{"formula": "gas-phase reaction W(CO)5(SMe2) → W(CO)4(SMe2) + CO", "xc": "PBE0-D3(BJ)", "length of the W-C bond to the dissociating ligand before dissociation [Å]": 2.042, "total WMBO to the leaving ligand": 0.84, "k_rel (relaxed force constant) of the bond undergoing dissociation [N/m]": 242, "net Bader charge on the leaving group in the reactant [e]": -0.29, "De (frozen fragment geometries) [kJ mol⁻¹]": 218}